DFT results

1. V_O near the Al$_2$O$_3$/In$_{0.5}$Ga$_{0.5}$As(001) interface (As-terminated In$_{0.5}$Ga$_{0.5}$As), depth 1.8 Å into a-Al$_2$O$_3$ above interface 1, the upper In$_{0.5}$Ga$_{0.5}$As(001) face with As termination, bonded to 4 Al: HISS (remark: one site in one model; shallow levels aren't counted) stable charge across the gap of In0.5Ga0.5As 0.00 e
2. In vacancy near the pseudomorphic In$_{0.5}$Ga$_{0.5}$As/InP(001) interface, in In$_{0.5}$Ga$_{0.5}$As, 8.1 Å from interface 1, bonded to 4 As atoms: DFT (r2SCAN) (remark: one site in one model; shallow levels aren't counted; the defect moves or rebonds away from this site) stable charge across the gap of In0.5Ga0.5As 1 e